Calculated properties

According to r²SCAN+rVV10, wurtzite ZnO with Na on 16.7% of the cation sites and Y on 16.7% of the cation sites (stress-free, one quasi-random Zn32Na8Y8O48 cell) (remark: not checked against measurements) has a piezoelectrically stiffened longitudinal sound velocity along the c axis of 5.52 km/s.
According to r²SCAN+rVV10//rev-vdW-DF2, the reaction CHCCCHO* → CHCCCH* + O* on Ir(100) (remark: the same calculation in rev-vdW-DF2 missed its lab check) has an energy barrier for the surface reaction from the adsorbed initial state of 1.15 eV.
At the PBEsol on rescaled r²SCAN geometries level, Brᵢ in RhSi in Pnma, no. 62 (another low-energy configuration, substitutional Br on the Si sublattice with the ejected Si left off-lattice, Br with 6 Rh and 3 Si neighbors and 0.09 Å from the closest Si site of the perfect crystal) (remark: not checked against measurements; the lowest interstitial has a host atom off its site, which may take a high barrier to reach; the small cell strains the interstitial, raising its energy) shows a ZPE-uncorrected site energy measured from the r2SCAN-preferred bromine site (coordination of 6 Rh and 4 Si, host silicon displaced off the lattice sites) of 0.06 eV.
At the hybrid DFT (HSE06) level, N vacancy close to the GaN(0001)/Al₂SiO₅ interface (4.1 Å into the GaN from interface 1, the Ga face, (0001), of GaN against Al2SiO5, at a site bonded to 4 Ga, Fermi level at the VBM of GaN, against N2 molecules) (remark: one site in one model; not checked against measurements) shows an E_f (q = +3) of 0.29 eV, an E_f (q = +2) of 0.74 eV, an E_f (q = +1) of 1.12 eV, an E_f (q = 0) of 4.08 eV and an E_f (q = -1) of 7.13 eV.
At the r²SCAN on r²SCAN+rVV10 geometries level, an antipolar Pbca HfO₂ (010) slab in vacuum (6 cation layers) (clean surfaces, biaxial strain ε = +3%, indices of the 10.0 × 5.2 × 5.0 Å bulk cell) (remark: not checked against measurements; it may have no barrier to the lower form; only metastable) shows a specific surface energy (mean of both faces, relative to the equally strained crystal) of 1.58 J/m^2, an energy with respect to strain-free monoclinic bulk (P21/c) of 550.0 meV per cation and an absolute vacuum-level difference between the two surfaces of 0.00 eV.
According to PBEsol ΔSCF on r²SCAN+rVV10 geometries, a Si atom (bonded to 3 H and Cl, and to Ti of the surface) of intact adsorbed SiH3Cl on TiSi₂(001) (Strukturbericht C54, clean surface) (θ = 0.64 nm⁻²) (remark: not checked against measurements; the thin slab distorts; the surface is metastable, as it has a lower form; at best metastable, as a reacted form is lower) has a ΔBE(Si 2p3/2) vs. Si bonded to 3 H and Cl in SiH₃Cl(g) (adsorbate-free surface work function added) of -3.70 eV.
At the binary-encounter-Bethe (BEB) theory on G0W0 levels//ωB97X-D3(BJ) level, gaseous MoBr(CO) (name: bromo(carbonyl)molybdenum) (remark: not checked against measurements) shows a peak value of the total electron ionisation cross-section Q_ion of 13.5 Å² and a peak position of the electron-impact ionization cross section of 66 eV.
At the DD-PBE0 on HSE06 geometries level, Bi on Si's site next to S on Si's site in diamond cubic Si in Fd-3m (charge 0, spin 1/2, about Cs symmetry, nucleus: Si with 4 Si at 2.36 to 2.37 Å, 5.87 Å from the atom with the most spin, mean of 2 alike) (remark: probably depends on the cell's size; the isotropic part lacks core polarization) shows an isotropic hyperfine interaction with the ²⁹Si nucleus of -19.8 MHz and a b(²⁹Si) (A∥ = a + 2b) of -0.45 MHz.
According to LAK on r²SCAN geometries, an In atom (bonded to 6 O at 2.15 to 2.30 Å) in a-In-Zn-O (cation ratio In:Zn = 1:2) (defect-free, melt-quenched sample 3) (remark: such values missed their lab check, which had only other elements; a learned potential made the glass) has a ¹¹⁵In NQCC (C_Q) of 112 MHz.
According to hybrid DFT (HSE06), one excess H₂O, molecular or hydrolysed into two hydroxyls, in a-InZnO (In:Zn = 2:1) (mean of void-adjacent sites) (remark: a learned potential made the glass; not checked against measurements, and a related check on crystals missed) has an energy difference ΔE (two hydroxyls minus intact molecule) of -0.63 eV.
At the DFT (r2SCAN) level, W substituting for Ti at the coincidence interface of C54 TiSi2(001) with bcc Ta(110) (one solute atom per 1.18 nm², matched at 6:15 surface cells, rotated by 10.7°, Ta strained by 1.6% and 0.2%, with a the shortest axis and c the longest) (remark: not checked against measurements; an idealized interface, with no sites tried inside the Ta) shows an energy change on moving the solute from a substitutional site in bulk TiSi₂ to the most stable segregation site of -0.07 eV.
According to rev-vdW-DF2 on r²SCAN+rVV10 geometries, the reaction Si-C + H2 → Si-H + H-C of one molecule with one Si-C bond in hydrogenated amorphous silicon carbonitride (SiCN:H) with 21% H (modelled as Si46N32C26H28) (at one 2.09 Å bond picked for a low transition state, with the attacked Si bonded to 2 N and 2 C, and the leaving C to 1 H and 3 Si at angles of 101°, 111° and 129° to the bond) (remark: barely checked against measurements; the glass is a bond-switching model; other bonds change too; this glass's gap and easiest reactions may be those of defects; probably about 0.2 eV too low, to judge by coupled cluster on molecules) has a ΔE‡ (relative to the separated gas molecule and glass) of 1.68 eV and a barrier to reaction from the molecule's energetically most favourable state beside the bond of 0.89 eV.
At the HSE06 ΔSCF level, an O atom (bonded to 1 W at 1.77 Å and 1 In at 2.19 Å with an angle of 147°; bonded to the added W; 0.6 Å into the bixbyite In2O3 from the interface) at W on In's site with added H (charge +3; spin moment 1 μB; at the interface) in a stack of non-crystalline Al₂O₃ on (001)-oriented In₂O₃ in the bixbyite structure (remark: atoms' shifts narrowly missed their lab check; one small model of the interface; the mean of any spin-split line; includes a wider rearrangement of the stack) shows a core-level O 1s binding-energy shift (relative to the mean line inside the bixbyite In2O3 without the defect) of 2.03 eV.
At the DFT (r2SCAN) level, Tiᵢ in cubic Sc₂O₃ (remark: this charge state isn't settled) shows a minimum Ti–O interatomic distance in charge state +1 of 2.15 Å.
According to r²SCAN+rVV10//rev-vdW-DF2, the decomposition of Si₂Cl₆* to SiCl₂SiCl₃* + Cl* over silicon-terminated CoSi₂(111) with preadsorbed cobalt (5.4 atoms/nm²) (surface cell area 1.12 nm²) (remark: the same calculation in rev-vdW-DF2 missed its lab check on clean surfaces' barriers; may include the slab's own magnetism; the saddle is mainly another motion than the bond's breaking; it binds differently on the clean surface) has a transition-state destabilisation relative to the clean surface, both energies referenced to the gas (positive = less stable) of -1.34 eV.
According to HSE06-D3(BJ)//r²SCAN+rVV10, the etch step Cl2(g) → Cl (on 1 La) + Cl (on 2 La and 1 O) (Cl2 breaking its Cl-Cl bond) on bare hexagonal La2O3(0001) (1.20 nm² cell) has a theoretical initial thin-slab band gap including surface states of 5.38 eV, a slab valence band maximum (VBM) including surface states, relative to vacuum, before reaction of -6.45 eV and a vacuum-aligned LUMO level of the starting slab of -1.07 eV.